DFT results

Compound  System  Theory  Remark  gas-phase ΔEel part of the activation Gibbs energy at 25 °C [kJ/mol]  Solvation part of ΔG_act (continuum model, T = 25 °C) [kJ/mol]  ΔZPE‡ at 25 °C [kJ/mol]  Thermal enthalpy contribution to the Gibbs free energy of activation at 25 °C [kJ/mol]  −TΔS contribution to ΔG‡ at 25 °C [kJ/mol]
Si–Si bond scission by HF2⁻ in water for the silicon model cluster Si(OH)2F–SiH3  3 further explicit waters, etchant at 1 mol/L, associative path  ωB97M-V/SMD//B3LYP-D4  this method missed its lab check  -66.6  70.1  7.1  -0.6  52.4